Calculated properties

Q: What does r2SCAN give for gallium-doped wurtzite Al0.75Sc0.25N (33.3% of cation sites) (zero pressure, single Al20Ga16Sc12N48 SQS realization, lowest switching path found with all atoms free to move independently, 48 f.u.) (remark: not checked against measurements)?
A: The energy barrier for polarization reversal is 81.9 meV per formula unit.